DFT results

Q: What does MVS give for tetragonal Pb₂CdS₃ [I4/mmm] (biaxial ε∥ = +1%, (110) plane)?
A: The theoretical smallest direct gap is 1.331 eV.